First-principles data

compound	space group	theory	remark	total magnetic moment per atom [μB/atom]
monoclinic CdRu3W3	Cm, monoclinic	DFT-r2SCAN	the magnetic order is undecided	0.01
tetragonal Ag3Ni	P4/nmm, tetragonal	DFT-r2SCAN	the magnetic order is undecided	0.15
rhombohedral Mo5Se8	R3m, rhombohedral	r2SCAN+rVV10	the magnetic order is undecided	0.05
tetragonal ThCu2O4	P42/nnm, tetragonal	r2SCAN+U	-	0.00
monoclinic Sn7Tl5LiCs6	Cm, monoclinic	DFT-r2SCAN	-	0.00
Fe2Ga3Al5	Cmcm	DFT-r2SCAN	-	0.00
cubic indium oxide	-	DFT-HSE06	-	0.00
full-Heusler AlVFe2	-	DFT-r2SCAN	-	0.00
rhombohedral Mg5Se3	R-3m, rhombohedral	r2SCAN+rVV10	-	0.00
rhombohedral NiZn2Mg2O5	R-3m, rhombohedral	DFT-HSE06	-	0.00
Cr7Ge	P4/mmm	DFT-r2SCAN	-	0.25
orthorhombic SnSrSb2	P212121, orthorhombic	r2SCAN+rVV10	-	0.00
triclinic Ge3Se4	P-1, triclinic	DFT-r2SCAN	-	0.00
orthorhombic Sn2GeO6	Pnnm, orthorhombic	r2SCAN+rVV10	-	0.00
monoclinic VIn2AsSe6	Pm, monoclinic	r2SCAN+rVV10	the magnetic order is undecided	0.19
cubic PdFe3	Fm-3m, cubic	DFT-r2SCAN	-	2.31